DD-PBE0 on HSE06 geometries run on monoclinic HfO2 [P21/c], Mo on Hf's site, charge -3, spin 1/2, about C1 symmetry, nucleus: Hf with 7 O at 1.99 to 2.29 Å, 3.89 Å from the atom with the most spin (remark: hardly checked against measurements for such a metal; this charge is never the stable one; the isotropic part lacks core polarization) finished: isotropic ¹⁷⁷Hf hyperfine coupling a = 6.51 MHz, axial ¹⁷⁷Hf hyperfine coupling b (A∥ = a + 2b) = 0.28 MHz
PBEsol on HSE06 geometries run on HfO4Zr [Pc], N-vacancy pair (N_O–V_O), polar orthorhombic phase, Hf and Zr in alternate (001) planes, charge 0, spin 1/2, on the O site with 1 Hf and 2 Zr at a mean 2.11 Å and the O site with 2 Hf and 2 Zr at a mean 2.19 Å, about C1 symmetry, nucleus: Hf with 5 O at 2.08 to 2.19 Å and 1 N at 2.13 Å, 3.93 Å from the atom with the most spin (remark: the isotropic part lacks core polarization) finished: isotropic ¹⁷⁷Hf hyperfine coupling a = 66.9 MHz, axial ¹⁷⁷Hf hyperfine coupling b (A∥ = a + 2b) = 6.96 MHz